DFT results

* c-silicon, substitutional Al dopant neighboring a substitutional S dopant, charge 0, spin 1/2, about Cs symmetry, nucleus: S with 2 Si at 2.30 Å and 1 Al at 2.43 Å, part of the defect, 2.76 Å from the atom with the most spin: HSE06 ³³S nuclear quadrupole coupling constant 12.9 MHz, EFG asymmetry parameter η 0.83, spin density integrated over the atom's Voronoi cell 0.063 electrons, integrated s spin density inside the atomic PAW sphere 0.031 electrons, integrated p spin density inside the atomic PAW sphere 0.008 electrons, d-orbital spin population in the atom's PAW sphere 0.003 electrons